{"formula": "Cu₂HgGeTe₄", "sg": "I-4, no. 82", "xc": "r2SCAN", "density ρ [g/cm^3]": 6.57, "signed distance to the hull of all other phases (positive above) [meV per atom]": 15, "crystal binding energy relative to isolated atoms [eV/atom]": 2.78, "N(EF) [per eV per atom]": 0.04, "experimental value": "Cu2HgGeTe4 (tetragonal, I-42m): density = 6.743 g/cm³ (calculated from X-ray cell)"}
{"formula": "Nb2Co", "sg": "I4/mcm", "case": "(001) surface, no spin", "xc": "r2SCAN", "work function φ [eV]": 4.2}
{"formula": "GaAl₃O₆", "sg": "R3, no. 146", "xc": "r2SCAN+U", "piezoelectric d coefficient for hydrostatic loading [pC/N]": 0.4, "lowest principal piezoelectric d coefficient (E ∥ polar axis) [pC/N]": -0.2, "maximum shear piezoelectric coefficient [pC/N]": 1.5, "maximum thickness-shear electromechanical coupling coefficient k² [%]": 0.2, "figure of merit for sensing in a substrate-clamped film [GV/m]": 2.6}
{"formula": "TlFeMo₂O₈", "sg": "P-3, no. 147", "case": "(0001) face", "xc": "r2SCAN+U", "valence band maximum below the vacuum level [eV]": 7.3}
{"formula": "AlS", "sg": "R3m", "xc": "r2SCAN+D4", "E_exfol [meV Å⁻²]": 12.9}
{"formula": "SnSi₃", "sg": "Pm-3m, no. 221", "xc": "r2SCAN", "E_form [eV/atom]": 0.8}
{"formula": "Sc₃PtCu₂", "sg": "P-3m1, no. 164", "case": "gap: HSE06, wavelength: 248, period: 100, width: 30, height: 150", "xc": "PBEsol, with independent particles", "n (film, λ = 248 nm)": 2.45, "film extinction coefficient at 248 nm": 2.32}
{"formula": "Ac₅Sb₄Te", "sg": "Immm, no. 71", "xc": "r2SCAN+rVV10", "cell volume per atom [Å³/atom]": 38}
{"formula": "HoIr₃Ge₇", "sg": "R-3c, no. 167", "case": "(11-26) face", "xc": "r2SCAN+rVV10", "surface energy per unit area [J/m^2]": 1.5}
{"formula": "Li2In5", "sg": "P4/mbm", "xc": "r2SCAN", "E_form [eV/atom]": -0.2}
{"formula": "Cr₂VTe₄", "sg": "C2/m, no. 12", "xc": "r2SCAN+rVV10, from the optical spectrum", "intraband plasma frequency [eV]": 1.69}
{"formula": "SmMnSi₂", "sg": "Cmcm, no. 63", "xc": "r2SCAN", "cell volume per atom [Å³/atom]": 18}